Computed values

Calculations on Ti4VC4 (No. 87) with DFT (PBEsol) yield a DOS within ~0.2 eV of E_F of 0.533 states/eV per atom, a Hill shear modulus of 157.1 GPa, a Young's modulus E in the Hill approximation of 381.9 GPa, an elastic tensor component C11 of 454.4 GPa, an elastic tensor component C12 of 94.89 GPa and an elastic tensor component C13 of 109.5 GPa.

Calculations on Mo2IrNi (No. 47) with vdW-DF yield a DOS within ~0.2 eV of E_F of 0.821 states/eV per atom and a mean carrier speed at the Fermi energy of 3.583 10⁵ m/s.

Calculations on NbIr2Ga (I4/mmm) with vdW-DF yield a DOS within ~0.2 eV of E_F of 0.366 states/eV per atom and a mean carrier speed at the Fermi energy of 3.824 10⁵ m/s.

With WC, we obtain for TiNb2Al2 (No. 127) (on the lattice of TiMo2Al2) a DOS within ~0.2 eV of E_F of 0.729 states/eV per atom.

Calculations on Mg3Ca (Fm-3m) (on the lattice of Mg3La) with rSCAN yield a DOS within ~0.2 eV of E_F of 0.539 states/eV per atom and a mean carrier speed at the Fermi energy of 6.798 10⁵ m/s.

Calculations on TaPd6Sb (No. 123) with TASK yield a DOS within ~0.2 eV of E_F of 0.409 states/eV per atom.

Calculations on MnGeO3 (No. 51) with r2SCAN+rVV10 (remark: not the ground state) yield a DOS within ~0.2 eV of E_F of 0.088 states/eV per atom, a spin polarisation near the Fermi level of 81.29 % and a maximum local spin moment of 4.244 μB. Experimentally, MnGeO3 (orthopyroxene (enstatite type), Pbca) has an ordered moment of 4.04 μB (for Mn, 4.2 K, second Mn sublattice, neutron diffraction).

With MS-B86bl, we obtain for LaNi3Cu2 (P6/mmm) (-2.4% biaxial strain in the (0001) plane) a DOS within ~0.2 eV of E_F of 0.590 states/eV per atom.

Calculations on MoRu (P21/m) with DFT-LDA yield a DOS within ~0.2 eV of E_F of 1.084 states/eV per atom.

Calculations on ordered Ta0.5Nb0.5P (No. 25) (+1.5% biaxial strain in the (010) plane) with r2SCAN meta-GGA yield a DOS within ~0.2 eV of E_F of 0.104 states/eV per atom, an E_strain of 7.538 meV per atom and a mean in-plane stress σ_∥ (positive = tensile) of 4.985 GPa.

With SG4, we obtain for Zr2Zn3Ge (No. 25) a DOS within ~0.2 eV of E_F of 0.414 states/eV per atom.

With DFT-LDA, we obtain for Hf2InC (No. 160) a DOS within ~0.2 eV of E_F of 0.237 states/eV per atom and a mean carrier speed at the Fermi energy of 6.188 10⁵ m/s.

Calculations on Zr2Ag3 (I4/mmm) with rev-vdW-DF2 yield a DOS within ~0.2 eV of E_F of 1.035 states/eV per atom.

Calculations on NaZr2AsTe2 (No. 166) with HSE06 hybrid DFT yield a DOS within ~0.2 eV of E_F of 0.235 states/eV per atom.

Calculations on Ta2NbSi (Ama2) (-0.5% biaxial strain in the (010) plane) with DFT (PBEsol) yield a DOS within ~0.2 eV of E_F of 1.103 states/eV per atom, an E_strain of 0.807 meV per atom and a mean in-plane stress σ_∥ (positive = tensile) of -1.626 GPa.

Calculations on Sc2ZnAl3 (No. 166) with WC+SOC yield a DOS within ~0.2 eV of E_F of 0.744 states/eV per atom.

Calculations on gamma-TiCu (P4/nmm) (+3% biaxial strain in the (110) plane) with DFT (PBEsol) yield a DOS within ~0.2 eV of E_F of 0.611 states/eV per atom, a mean carrier speed at the Fermi energy of 3.880 10⁵ m/s, an E_strain of 19.70 meV per atom and a mean in-plane stress σ_∥ (positive = tensile) of 7.305 GPa.

With r2SCAN meta-GGA, we obtain for Si5CGe4 (No. 119) (+2.4% shear strain between [110] and [001]) a DOS within ~0.2 eV of E_F of 0.028 states/eV per atom, an E_strain of 2.804 meV per atom and a τ of 2.000 GPa.

With HSE06 hybrid DFT, we obtain for ScTiRu (P-62m) a DOS within ~0.2 eV of E_F of 0.824 states/eV per atom, a Hill shear modulus of 25.75 GPa, a Young's modulus E in the Hill approximation of 72.58 GPa, an elastic tensor component C11 of 174.6 GPa, an elastic tensor component C12 of 134.9 GPa and an elastic tensor component C13 of 108.4 GPa.

Calculations on PdSn2 (No. 140) with HSE06 hybrid DFT yield a DOS within ~0.2 eV of E_F of 0.367 states/eV per atom.

Calculations on Cu2Al (No. 12) (on the lattice of Ag2Al) with r2SCAN+SOC yield a DOS within ~0.2 eV of E_F of 0.329 states/eV per atom.

Calculations on NbCuNi6 (Cmmm) (-1% biaxial strain in the (001) plane) with DFT (PBEsol) yield a DOS within ~0.2 eV of E_F of 1.038 states/eV per atom, an E_strain of 2.512 meV per atom and a mean in-plane stress σ_∥ (positive = tensile) of -3.762 GPa.

With r2SCAN meta-GGA, we obtain for orthorhombic RuB2 (+2.25% shear strain between [001] and [100]) a DOS within ~0.2 eV of E_F of 0.189 states/eV per atom, an E_strain of 1.573 meV per atom and a τ of 2.510 GPa.

Calculations on Ga4N2PAs (No. 156) with r2SCAN meta-GGA yield a DOS within ~0.2 eV of E_F of 0.064 states/eV per atom.